{"formula": "β-Sn", "sg": "I41/amd", "xc": "PBE", "lattice constant a [Å]": 5.915, "c-axis lattice parameter [Å]": 3.220, "mass density [g/cm^3]": 6.999, "mean nearest-neighbour distance [Å]": 3.065, "experimental value": "a = 5.831 Å (β tetragonal), density = 7.29 g/cm³ (β (white, body-centred tetragonal))"}